Calculated properties

compound; space group; method; remark; result
AgInS2; P-4m2; an optimally tuned hybrid (PBE-based, with a spin-orbit correction); -; calculated direct–fundamental bandgap difference (optimally tuned hybrid functional) 0.00 eV
ordered ZnTe0.25Se0.75; No. 160; an optimally tuned hybrid (PBE-based, with a spin-orbit correction); -; calculated direct–fundamental bandgap difference (optimally tuned hybrid functional) 0.00 eV
magnesium tin phosphide MgSnP2; No. 122; an optimally tuned hybrid (PBE-based, with a spin-orbit correction); -; calculated direct–fundamental bandgap difference (optimally tuned hybrid functional) 0.00 eV
As4Se4; P21/c; an optimally tuned hybrid (PBE-based, with a spin-orbit correction); -; calculated direct–fundamental bandgap difference (optimally tuned hybrid functional) 0.34 eV
LaAsOS2; No. 14; an optimally tuned hybrid (PBE-based, with a spin-orbit correction); -; calculated direct–fundamental bandgap difference (optimally tuned hybrid functional) 0.09 eV
2H-CuGaO2; P63/mmc; an optimally tuned hybrid (PBE-based, with a spin-orbit correction); -; calculated direct–fundamental bandgap difference (optimally tuned hybrid functional) 1.36 eV
cesium calcium fluoride Cs2CaF4; No. 139; an optimally tuned hybrid (PBE-based, with a spin-orbit correction); -; calculated direct–fundamental bandgap difference (optimally tuned hybrid functional) 0.13 eV
beta-InSe; P63/mmc; an optimally tuned hybrid (PBE-based, with a spin-orbit correction); -; calculated direct–fundamental bandgap difference (optimally tuned hybrid functional) 0.00 eV
NaTbP2S6; P-1; an optimally tuned hybrid (PBE-based); 4f levels left out; "calculated direct–fundamental bandgap difference (optimally tuned hybrid functional) 0.02 eV; tuned fraction of short-range exact exchange 30.2 %; spread Ω of the Wannier function used in the optimal tuning 2.24 Å²"
thulium copper tungsten oxide TmCuW2O8; No. 13; an optimally tuned hybrid (PBE-based); 4f levels left out; "calculated direct–fundamental bandgap difference (optimally tuned hybrid functional) 0.21 eV; tuned fraction of short-range exact exchange 27.5 %; spread Ω of the Wannier function used in the optimal tuning 3.08 Å²"
α-Zn2BaAs2; No. 62; an optimally tuned hybrid (PBE-based, with a spin-orbit correction); -; calculated direct–fundamental bandgap difference (optimally tuned hybrid functional) 0.00 eV
sodium strontium gallium phosphide Na3Sr3GaP4; No. 186; an optimally tuned hybrid (PBE-based, with a spin-orbit correction); -; calculated direct–fundamental bandgap difference (optimally tuned hybrid functional) 0.00 eV